Formula, Symmetry, Case, Method, Remark, Result
tetragonal TeO2(101) on trigonal GaAsO4(0001), -, -, r²SCAN+rVV10, -, interfacial dipole -1.30 eV
palladium platinum antimonide PdPtSb, Pnma, -, r²SCAN, -, V_zz at the Pt nucleus -6.46 ×10²¹ V/m²; asymmetry parameter η of the Pt EFG tensor 0.60
BaSr2Ge, Cmcm, -, r²SCAN, -, magnetic moment 0.02 Bohr magnetons per atom
cubic TmMg(110) on rock-salt HgPo(110), -, -, r²SCAN+rVV10, the work of separation and contact potential missed their lab checks, Φ(TmMg) − Φ(HgPo) -0.63 eV
Sr6RhAu2 intermetallic, P21/c, recoil-free γ-ray resonance absorption by gold-197, r²SCAN, -, quadrupole splitting (QS) at the Au site 1.00 mm/s; V_zz at the Au nucleus 8.38 ×10²¹ V/m²; asymmetry parameter η of the Au EFG tensor 0.91
Sr2GeTe2S2, P21/m, free holes, r²SCAN with spin–orbit coupling, "The undoped crystal's own electrons and holes change the coefficient by 10 μV/K or more up to 10¹⁸ per cm³ at 600 K and up to 10¹⁹ at 900 K, and the second set's often at heavier doping and lower temperature too. Those values hang on the gap, and on giving electrons and holes the same relaxation time. r2SCAN usually makes a gap too narrow. HSE06 gives these bands a gap of 0.99 eV", thermopower S with 1e+18 carriers/cm³ at 900 K 7 uV/K
Ba6Pd2I3Cl, C2/m, -, r²SCAN+rVV10, -, density of states at the Fermi level 0.47 per eV per atom; unenhanced Sommerfeld coefficient γ 13.2 mJ/(mol K²)
calcium gold germanide Ca2Au7Ge2, C2/m, -, r²SCAN, -, asymmetry parameter η of the Ge EFG tensor 0.38
CsZnBP2O8, P-1, at 300 K, r²SCAN, -, lattice thermal conductivity κ_L for 100 nm grains 1.1 W/m·K; lattice thermal diffusivity 0.67 mm²/s; specific-heat-weighted anharmonic phonon linewidth in percent of frequency 2.8
gallium titanium oxide Ga4TiO8, C2/m, "Cl incorporated on the O sublattice (ClO), site 4i at 0.44 0 0.08, in the growth that favours it most", r²SCAN with HSE06 band edges, further charges may be stable, "defect formation energy ΔH_D,q (q = 0, E_F = E_V) 0.94 eV"
fergusonite LaNbO4, C2/c, interstitial Nb, r²SCAN with HSE06 band edges, -, (+5/+4) charge transition level above the VBM 2.59 eV; (+5/+4) charge transition level below the CBM 2.78 eV; (+4/+3) charge transition level above the VBM 2.86 eV; (+4/+3) charge transition level below the CBM 2.51 eV; (+3/+2) charge transition level above the VBM 3.40 eV; (+3/+2) charge transition level below the CBM 1.97 eV
cobalt nickel copper nitride Co2NiCuN, P4/mmm, -, r²SCAN with spin–orbit coupling, -, orbital moment μ_L of Co for spins parallel to the c axis 0.023 Bohr magnetons; nickel orbital moment m_orb for S ∥ a 0.005 Bohr magnetons
titanium nickel gallium antimonide Ti2Ni2GaSb, I-42d, missing Sb atom (VSb), HSE, -, (+1/0) charge transition level above the VBM 0.49 eV; (+1/0) charge transition level below the CBM 0.22 eV
CoPd2Pt8 intermetallic, C2/m, -, r²SCAN with spin–orbit coupling, -, magnetocrystalline anisotropy K 1.10 MJ/m³; MAE 1.1 meV per magnetic atom; μ₀H_a 8.5 T; magnetic hardness parameter κ 3.59; upper bound on (BH)_max 21 kJ/m³
kagome CsTi3Bi5, -, -, r²SCAN0, -, heat of formation -0.40 eV/atom
Sb2TeSe2, R-3m, Se vacancy, HSE, further charges may be stable, (+2/0) charge transition level above the VBM 0.52 eV; (+2/0) charge transition level below the CBM 0.21 eV
zinc vanadium telluride ZnV2Te4, I41/amd, -, r²SCAN with spin–orbit coupling, -, magnetocrystalline anisotropy K -2.77 MJ/m³; MAE -1.6 meV per magnetic atom
rubidium mercury iridium fluoride RbHgIrF6, P312, recoil-free γ-ray resonance absorption by iridium-193, r²SCAN, -, quadrupole splitting (QS) at the Ir site -0.79 mm/s; V_zz at the Ir nucleus -5.11 ×10²¹ V/m²; asymmetry parameter η of the Ir EFG tensor 0.00
Bi2CoO5, C2/c, -, r²SCAN+U shifted to the HSE06 gap, -, direct absorption edge (α = 10 μm⁻¹) 0.88 eV
Ti6NbCo5 intermetallic, Immm, -, r²SCAN with spin–orbit coupling, -, magnetocrystalline anisotropy K 0.0083 MJ/m³; MAE 0.0017 meV per magnetic atom
amorphous Ge6Te78Se16 (at.%), -, -, r²SCAN with HSE06's shift, -, calculated band gap energy by the Tauc method 0.727 eV
AlAsS3, C2/m, -, HSE06 with spin–orbit coupling, -, "largest principal value of the undoped σ/τ tensor at 900 K 0.00028 ×10¹⁸ per Ω m s; undoped electrical conductivity normalised by relaxation time τ (second principal axis, 900 K) 2.2e-05 ×10¹⁸ per Ω m s; σ_3/τ (undoped, 900 K) 9.5e-06 ×10¹⁸ per Ω m s"
HfMnRuRh intermetallic, F-43m, -, r²SCAN with spin–orbit coupling, -, m_orb(Ru) for M ∥ [110] 0.004 Bohr magnetons; m_orb(Rh) for M ∥ [110] 0.022 Bohr magnetons
CaRhIrGa2, I-4m2, -, r²SCAN, -, V_zz at the Ir nucleus 23.0 ×10²¹ V/m²; asymmetry parameter η of the Ir EFG tensor 0.00; absolute value of the nuclear quadrupole coupling constant of iridium 454 MHz; highest Ir NQR frequency 227 MHz
BiOS, I4/mmm, -, r²SCAN+rVV10 and r²SCAN, -, effective mass of the electron polaron 0.44 mₑ
LaCo12B6, R-3m, -, r²SCAN with spin–orbit coupling, -, magnetocrystalline anisotropy K -0.057 MJ/m³; MAE -0.011 meV per magnetic atom
praseodymium osmium germanide Pr3Os4Ge13, Pm-3n, -, r²SCAN, -, V_zz at the Os nucleus 6.02 ×10²¹ V/m²; asymmetry parameter η of the Os EFG tensor 0.00; absolute value of the nuclear quadrupole coupling constant of osmium 125 MHz; highest Os NQR frequency 62.6 MHz
P4/nmm LaCuOS(001) on P-43m Cu3NbSe4(100), -, -, r²SCAN+rVV10, -, interfacial work of separation 1.05 J m⁻²; interfacial dipole 0.51 eV
MnAu2F8, P-1, -, r²SCAN+U+rVV10, -, absolute value of the nuclear quadrupole coupling constant of gold 289 MHz; highest Au NQR frequency 152 MHz
thallium neptunium hafnium sulfide Tl2Np2HfS6, C2/m, -, r²SCAN+rVV10 shifted to the HSE06 gap, -, absorption coefficient at 589 nm from direct transitions 19 per μm; ideal solar cell efficiency for a 0.5 μm thick absorber with direct absorption only 21.2 %
Ni5Pt2Cu intermetallic, I4/mmm, -, r²SCAN with spin–orbit coupling, -, magnetocrystalline anisotropy K -0.85 MJ/m³; MAE -0.10 meV per magnetic atom
CaIrZnGe, R3m, -, r²SCAN, -, V_zz at the Ir nucleus 21.2 ×10²¹ V/m²; asymmetry parameter η of the Ir EFG tensor 0.00